First-principles data

Crystal  Symmetry  Functional  V/N [Å^3/atom]
CaNi2AgZn2  P-3m1  HSE03  17.0
Al₆Si₅  R3̄c, No. 167  r²SCAN+rVV10  19.2